Simulation summary

one-shot HSE06 on r2SCAN+rVV10 orbitals and geometries gives a free-standing (0001) film of 7 cation layers cut from α (corundum, R-3c) Al2O3 (indexed on a 4.8 × 4.8 × 13.0 Å cell, 2×2 cell, bare, doped with 1 Y for Al per 78 Å² cell, dopants in the outermost cation layer) (remark: not checked against measurements) a solution energy (taking up bixbyite Y2O3 and giving off corundum) of 0.676 eV per Y.